polar o-phase (Pca21) Hf₀.₅Zr₀.₅O₂ (010) film with 6 layers of metal ions and vacuum on both sides, polar axis c, Hf and Zr in alternate planes, 2×1 cell, bare, doped with 1 Ti for Hf per 53 Å² cell, dopants in the middle layers
functional: r²SCAN+rVV10
remark: not checked against measurements
⟨ECoN⟩ of Ti: 5.5
⟨d_bond⟩ of Ti: 1.962 Å
average Bader charge of Ti: 2.34 e
change in bond vectors far from the dopant atoms (mean): 0.13 Å